intermediate in the aqueous cleavage of the Si-Si bond of Si(SiH3)2F-SiH3 (a cluster model of silicon) by HF with H3O⁺, 3 further explicit waters, etchant at 1 mol/L, its parts already together, associative path; at this point: adduct
functional: ωB97M-V/SMD//B3LYP-D4
Si(central)–Si(leaving) Wiberg index: 0.96
IAO-derived charge of the silicon center: 0.55 e
q_IAO(leaving Si): 0.38 e

first transition state in the aqueous oxidation of the Si-Si bond of Si(OH)F-Si on an edge of a ten-atom cage cut from silicon and capped with H, as on a (100) face (a cluster model of silicon) by H2O2 with HF, 3 further explicit waters, etchant at 1 mol/L, its parts already together, multistep oxidation; at this point: Si-O forms and H transfer
functional: ωB97M-V/SMD//B3LYP-D4
Si(central)–Si(leaving) Wiberg index: 0.92
IAO-derived charge of the silicon center: 1.11 e
q_IAO(leaving Si): -0.01 e
Si-O Wiberg bond order (forming bond): 0.21

intermediate 2 of the NH2O⁻-induced Si-Si bond cleavage of SiH2F-SiH3, a cluster model of silicon, in water, 3 further explicit waters, etchant at 1 mol/L, associative path; at this point: adduct
functional: ωB97M-V/SMD//B3LYP-D4
Si(central)–Si(leaving) Wiberg index: 0.81
IAO-derived charge of the silicon center: 1.03 e
q_IAO(leaving Si): 0.17 e

intermediate in the aqueous oxidation of the Si-Si bond of Si(SiH3)(OH)2-SiH3 (a cluster model of silicon) by HO2⁻, no further explicit waters, etchant at 1 mol/L, multistep oxidation; at this point: adduct
functional: ωB97M-V/SMD//B3LYP-D4
Si(central)–Si(leaving) Wiberg index: 0.85
IAO-derived charge of the silicon center: 1.16 e
q_IAO(leaving Si): 0.29 e

second intermediate in the aqueous cleavage of the Si-Si bond of SiF2-Si on an edge of a ten-atom cage cut from silicon and capped with H, as on a (100) face (a cluster model of silicon) by water (helped by NH3), 3 further explicit waters, etchant at 1 mol/L, associative path; at this point: adduct
functional: ωB97M-V/SMD//B3LYP-D4
Si(central)–Si(leaving) Wiberg index: 0.89
IAO-derived charge of the silicon center: 1.21 e
q_IAO(leaving Si): -0.04 e
WBI of the newly formed Si–O bond: 0.70

first transition state of OH⁻-induced aqueous scission of the Si-Si bond in Si(SiH3)(OH)2-SiH3, a silicon cluster model, 2 further explicit waters, etchant at 1 mol/L, associative path; at this point: Si-O forms
functional: ωB97M-V/SMD//B3LYP-D4
Si(central)–Si(leaving) Wiberg index: 0.91
IAO-derived charge of the silicon center: 1.09 e
q_IAO(leaving Si): 0.30 e
Si-O Wiberg bond order (forming bond): 0.17

TS2 for aqueous cleavage of the Si-Si bond of SiH2(SiH3)-SiH3 (silicon cluster model) by HF, 1 further explicit water, etchant at 1 mol/L, associative path; at this point: Si-Si breaks and H transfer
functional: ωB97M-V/SMD//B3LYP-D4
Si(central)–Si(leaving) Wiberg index: 0.53
IAO-derived charge of the silicon center: 0.70 e
q_IAO(leaving Si): -0.05 e

second transition state in the aqueous oxidation of the Si-Si bond of Si(OH)3-SiH2CH3 (a cluster model of carbon-doped silicon) by HO2⁻, 3 further explicit waters, etchant at 1 mol/L, multistep oxidation; at this point: Si-O forms, Si-Si breaks, O-O breaks and H transfer
functional: ωB97M-V/SMD//B3LYP-D4
Si(central)–Si(leaving) Wiberg index: 0.66
IAO-derived charge of the silicon center: 1.59 e
q_IAO(leaving Si): 0.54 e

solute SiF3-SiH2SiH3 in liquid H2O, reactant state, dash marks the bond to be attacked
functional: ωB97M-V/SMD//B3LYP-D4
Si(central)–Si(leaving) Wiberg index: 0.93
IAO-derived charge of the silicon center: 1.70 e
q_IAO(leaving Si): 0.14 e
HOMO energy: -10.475 eV
orbital energy of the possibly diffuse LUMO: 0.855 eV

second transition state (TS2) of Si–Si bond oxidation by the HO2⁻ anion in water, SiH2(SiH3)–SiH3 cluster model of Si, no further explicit waters, etchant at 1 mol/L, multistep oxidation; at this point: Si-O forms and Si-O breaks
functional: ωB97M-V/SMD//B3LYP-D4
Si(central)–Si(leaving) Wiberg index: 1
IAO-derived charge of the silicon center: 0.23 e
q_IAO(leaving Si): 0.43 e
Si-O Wiberg bond order (forming bond): 0.08

the intermediate in the aqueous cleavage of the Si-Si bond of SiF3-Si(OH)3 (a cluster model of silicon) by OH⁻, 3 further explicit waters, etchant at 1 mol/L, associative path; at this point: adduct
functional: ωB97M-V/SMD//B3LYP-D4
Si(central)–Si(leaving) Wiberg index: 0.80
IAO-derived charge of the silicon center: 1.54 e
q_IAO(leaving Si): 1.44 e
WBI of the newly formed Si–O bond: 0.67

the second transition state in the aqueous cleavage of the Si-Si bond of SiH(SiH3)(OH)-SiH3 (a cluster model of silicon) by NH2O⁻, 3 further explicit waters, etchant at 1 mol/L, associative path; at this point: Si-Si breaks
functional: ωB97M-V/SMD//B3LYP-D4
Si(central)–Si(leaving) Wiberg index: 0.17
IAO-derived charge of the silicon center: 1.16 e
q_IAO(leaving Si): -0.27 e